## Co2 Fe4 Ni1 Pd1 (space group P4mm), Ru_Co center (13-fold site), 25% Ru
DFT (PBEsol) results
a-axis lattice constant: 2.546 Å
lattice parameter c: 14.11 Å
⟨d⟩ from the doped site to its 13 NNs: 2.586 Å
ΔV_atom/V_atom: -0.772 %

## Au1 Ba4 Cu1 Ir2 (space group Pm)
r2SCAN meta-GGA results
volume: 37 Å^3/atom

## Mo1 P2 (space group Cmc2₁), In_Mo center, 25% In
HISS results
electronic density of states near the Fermi level (within about 0.4 eV): 0.215 states/eV per atom

## Hf1 Ni2 Si2 (space group I4/mmm), K_Hf center, 1 in 5
r2SCAN+rVV10+SOC results
electronic density of states near the Fermi level (within about 0.4 eV): 0.563 states/eV per atom

## F6 Pd1 Rb1 (space group R3̄m), (112̄0) surface, 11.6 Å film
HSE06 hybrid DFT results
computed bandgap: 0.0 eV

## Ir1 Rh4, (110) thin film, about 8 Å thick ({210} on the underlying cubic axes), with Pt for the outermost Rh
mBEEF results
work function: 5.2 eV

## Cd1 Pb2 S3 (space group Immm)
LAK results
computed minimum direct energy gap: 1.937 eV

## Al2 Co2 Ti1 (space group I4/mmm), Pb_Al center, 1 in 10
DFT (PBEsol) results
a-axis lattice constant: 2.780 Å
lattice parameter c: 17.30 Å
⟨d⟩ from the doped site to its 13 NNs: 2.814 Å
ΔV_atom/V_atom: 2.879 %

## Au3 Cu1 (space group I4/mmm), (100) surface, 7.9 Å film
DFT (PBEsol) results
surface energy: 1.3 J/m2

## C1 Ge1 Si8 (space group Cm)
PBE0-1/3 results
computed largest eigenvalue gap in the neighborhood of the Fermi level: 1.396 eV
computed occupied-unoccupied gap: 1.396 eV

## Au2 Ge3 Sr2 (space group P2₁/m)
r2SCAN meta-GGA results
a-axis lattice constant: 4.642 Å
unit cell dimension b: 7.133 Å
lattice parameter c: 10.01 Å

## SrIr2In2 (space group I4/mmm), Al substituting for In, 1 in 10
DFT (PBEsol) results
substitution energy E_sub: -0.7 eV

## Au1 Fe4 Zr1 (space group F4̄3m), Al_Fe center, 1 in 16
HISS results
remark: doubtful: the cells may be in different spin or electronic states, so their differences needn't come from the stated change
electronic density of states near the Fermi level (within about 0.4 eV): 0.289 states/eV per atom
degree of spin polarisation around EF: 2.85 %
total spin moment per cell: 41.24 Bohr magnetons
largest local magnetic moment (spin contribution): 3.176 Bohr magnetons

## Cu1 In1 Sn1 (space group P4/nmm), (100) surface, 11.2 Å film
DFT-LDA results
remark: doubtful
electronic density of states near the Fermi level (within about 0.2 eV): 0.451 states/eV per atom

## N2 Nb1 Ta1 (space group P6̄m2), (112̄0) surface, 8.8 Å film
vdW-DF-cx results
electronic density of states near the Fermi level (within about 0.2 eV): 0.540 states/eV per atom

## Al4 As1 In4 P5 Sb2 (space group P1)
DFT (PBEsol) results
polycrystalline longitudinal sound velocity: 5.023 km/s
transverse wave speed cT in a polycrystalline solid: 2.757 km/s
ΘD (elastic): 313.1 K